Simulation summary

Within r²SCAN + spin-orbit coupling, triclinic diiodine hexaoxide in P$\bar{1}$ is found to have a valence spin splitting of 0.00 meV, a valence spin splitting coefficient α of 0.00 eV Å, a conduction spin splitting of 0.00 meV and a conduction spin splitting coefficient α of 0.00 eV Å.